With DFT (r2SCAN), we obtain for As substituting for Sn (site 1 of 4) in Si3 Sn2 (space group Cm, No. 8) (1/12 substitution) an a of 13.79 Å, a b of 4.137 Å, a lattice constant c of 10.18 Å, an average nearest-neighbor distance at the 4-coordinate dopant site of 2.491 Å and a ΔV_atom/V_atom of -1.560 %.